[transition-state theory on r²SCAN+rVV10] SiO₂ in a low-density amorphous state, one HF molecule, at the bottleneck of one simulation cell, within a ring of 11 Si and 11 O, centered 2.77 Å from the nearest atom of the unperturbed glass, shortest contact H···O 1.93 Å (remark: not checked against measurements; the glass is a bond-switching model; one of the path's saddles is unconfirmed, so the barrier may be too low; a lower path may be missing; uncertain by an order of magnitude or more; a real film may be far more permeable): log₁₀ gas permeability in mol·m/(m²·s·Pa), that cell, dilute limit, 200 °C = -12.2, log₁₀ gas permeability in mol·m/(m²·s·Pa), that cell, dilute limit, 400 °C = -12.7, log₁₀ gas permeability in mol·m/(m²·s·Pa), that cell, dilute limit, 900 °C = -13.1
[transition-state theory on r²SCAN+rVV10] organosilicate glass (SiCOH) with two methyl groups to three Si (modelled as Si27C18O45H54), one Kr atom, at one cell's bottleneck, centred 1.68 Å from the nearest atom of the undisturbed glass, closest contact Kr to H 2.74 Å (remark: not checked against measurements; the glass is a bond-switching model; uncertain by an order of magnitude or more; a real film may be far more permeable): log₁₀ gas permeability in mol·m/(m²·s·Pa), that cell, dilute limit, 25 °C = -19.9, log₁₀ gas permeability in mol·m/(m²·s·Pa), that cell, dilute limit, 200 °C = -17.5, log₁₀ gas permeability in mol·m/(m²·s·Pa), that cell, dilute limit, 400 °C = -16.3